Simulation summary

Compound & Symmetry & Method & Result \\
\hline
InAlSe2S & Cc, #9 & r2SCAN+rVV10 & enthalpy of formation -0.9 eV per atom \\
α-MoSi2(1 0 3) surface & I4/mmm, #139 & DFT (PBEsol) & surface formation energy 2.5 J/m² \\
MnFe6Ga(11-20) surface & P-6m2, #187 & r2SCAN meta-GGA & electron work function 4.1 eV \\
ZnAl2S4 & R32, #155 & r2SCAN meta-GGA & enthalpy of formation -1.0 eV per atom \\
chernovite-(Y) (YAsO4) & - & r2SCAN meta-GGA & ε_∞ (r2SCAN) 3.34 \\
MnFeAl2 & Pmmm, #47 & r2SCAN meta-GGA & G 80 GPa; E 195 GPa \\
Cs2ZnSb2Te5 & P21/m & HSEsol & calculated E_g^dir 1.21 eV; bandgap calculated with spin–orbit coupling (SOC) 0.93 eV; density 5.44 g/cm3; energy above the convex hull of competing phases 13 meV atom⁻¹ \\
Na2Se2O7 & C2/c, #15 & HSE06 hybrid DFT & calculated E_g^dir 5.25 eV; density 2.95 g/cm3; energy above the convex hull of competing phases 11 meV atom⁻¹ \\